Computed values

Task: estimate the optB88-vdW result for GST-124 (R3m).
Answer: volume per atom 33 Å³ per atom

Task: estimate the r2SCAN meta-GGA result for delta-titanium(II) hydride(111) (12.8 Å thick film).
Answer: average DOS within approximately ±0.2 eV of the Fermi level 0.641 states/eV per atom

Q: What does DFT-LDA give for a two-dimensional structure of 2H-vanadium(IV) sulfide (2 monolayers)?
A: The magnetic moment per atom is 0.2 μ_B/atom.

Task: estimate the PBE+D3(BJ) result for NaBi₃(0001) (P6₃/mmc) (11.2 Å thick film).
Answer: work function 3.6 eV

Q: What does DFT (PBE) give for the neutral point defect Sn(Ge) (site 1 of 3) in SnGe₃SeTe₃ (P1) (-1% biaxial strain in the (001) plane of the ordered structure, 32-atom supercell)?
A: The average outward displacement of the defect's nearest neighbors is 0.090 Å and the largest displacement magnitude among host-lattice atoms is 0.120 Å.

Task: estimate the DFT (PBE) result for PdNi (R-3m).
Answer: magnetic moment per atom 0.5 μ_B/atom

Task: estimate the DFT-LDA result for the point defect Fe(Ni) in breithauptite (nickel monoantimonide) (doped with 25% iron).
Answer: average DOS within approximately ±0.4 eV of the Fermi level 0.671 states/eV per atom

When bulk SiC (3C, F-43m) is measured, the smallest direct gap is 6.0 eV (298 K).
Task: estimate the DFT (PBEsol) result for 4H-carborundum(10-10) (P6₃mc) (hydrogen-terminated film, 10.7 Å thick).
Answer: theoretical minimum direct energy gap 2.449 eV

Task: estimate the optB88-vdW result for the (010) surface of TaNbAl6 (C2/m) (3.9 Å film).
Answer: average DOS within approximately ±0.2 eV of the Fermi level 0.917 states/eV per atom

Q: What does DFT (PBE) give for Mg₁₇La₂ (P6₃/mmc)?
A: The heat of formation is -0.1 eV/atom.

Q: What does DFT (PBE) give for InGa₂Al₂Sb₅(11-20) (R3m) (8.9 Å thick film)?
A: The CBM depth below vacuum is 3.9 eV.

Task: estimate the r2SCAN+rVV10 result for the neutral point defect V(Ge) (site 3 of 4) in ordered Sn₀.₃₇₅Ge₀.₆₂₅ (Amm2) (supercell size: 32 atoms, chemical potential limit: Ge-rich) (remark: doubtful: it includes the strain energy of another functional's geometry).
Answer: formation enthalpy 2.3 eV

Q: What does MACE-MPA-0 (machine-learned potential) give for MnVAlB₂ (C2/m)?
A: The Hill-averaged shear modulus GH is 138.1 GPa, the VRH Young's modulus is 342.5 GPa, the maximum phonon frequency at Γ (simulation cell) is 816.2 cm^-1, the mixing energy relative to Mn₂AlB₂ and V₂AlB₂ in the Cmmm structure is 30.76 meV atom⁻¹, the Poisson's ratio (Voigt–Reuss–Hill average) is 0.240 and the aggregate compressional wave velocity VP is 8.697 km s⁻¹.

Q: What does r2SCAN meta-GGA give for B substituting for C in Hf2TiCN2 (P3m1) (1 in 4)?
A: The substitutional energy is 1.0 eV.

Q: What does DFT (PBEsol) give for the (001) surface of NaReO4 (I41/a) (8.7 Å film)?
A: The CBM depth below vacuum is 4.5 eV.

Q: What does DFT-LDA give for a neutral Al vacancy (site 6 of 7) in GaAl7N8 (Cm) (32-atom cell, from the pure elements)?
A: The formation enthalpy is 9.9 eV.

Q: What does optB88-vdW give for ZrTiVN₃ (P3m1)?
A: The average DOS within approximately ±0.4 eV of the Fermi level is 0.563 states/eV per atom.

Q: What does PET-OMAD-S (machine-learned potential) give for the neutral point defect V(N) (site 2 of 2) in Nb₂CN (P-3m1) (48-atom host supercell, chemical potentials taken from the elemental phases)?
A: The formation enthalpy is 2.5 eV.

Experiment gives bulk KCl (Fm-3m) a band gap of 8.7 eV (single crystal, direct).
Task: estimate the PBE0@PBE result for muriate of potash(001) (9.4 Å thick film).
Answer: theoretical band gap 7.0 eV

Q: What does PBEsol+D3(BJ) give for Ga₂AlSb₃(11-20) (P3m1) (8.6 Å thick film)?
A: The ionization potential (IP) is 4.5 eV.

Q: What does DFT-LDA give for the neutral point defect V(As) (site 2 of 3) in In₃Al₂P₂As₃ (Cm) (30-atom host supercell) (remark: doubtful)?
A: The net μ_spin per cell is 0.259 μ_B and the highest spin moment of any atom is 0.073 μ_B.

Q: What does DFT (PBEsol) give for the point defect Co(Ru) in TiNbRu₂ (P4/mmm) (1 in every 16 substituted) (remark: doubtful)?
A: The average DOS within approximately ±0.4 eV of the Fermi level is 0.778 states/eV per atom and the electron spin polarization in an energy window around EF is 1.49 %.

Q: What does r2SCAN meta-GGA give for the neutral point defect Agᵢ in trisilver arsenide (P6₃/mmc) (24-atom host supercell)?
A: The average DOS within approximately ±0.4 eV of the Fermi level is 0.242 states/eV per atom.

Task: estimate the DFT (PBEsol) result for Ga₂AlAs₃(110) (Cmc2₁) (11.8 Å thick film).
Answer: ionization potential (IP) 5.1 eV